DFT results

compound; system; theory; remark; harmonic frequency [cm⁻¹]
a-SiO2 terminated by OH at an areal density of 4.1 nm⁻²; "band of the Si-O stretch of O bonded to Hf and Si (mixed with the Hf-O stretch of O bonded to Hf and Si; one mode per cell) at the reacting site before the step O-H* + O-HfI3* → (O)2HfI2* + HI (earlier: HfI4 binds at O-H and loses I as HI), lateral cell size 1.5 nm²"; DFT (PBEsol); "such values missed their lab check in r2SCAN+rVV10; one small patch, and a learned potential made the glass"; 1053